| compound | experiment | method | remark | highest optical phonon frequency at Γ [cm-1] |
|---|---|---|---|---|
| hexagonal close-packed zinc | highest zone-centre phonon = 4.57 THz (hcp, 80 K, Γ3+ mode) | DFT-r2SCAN | without LO-TO splitting | 129 |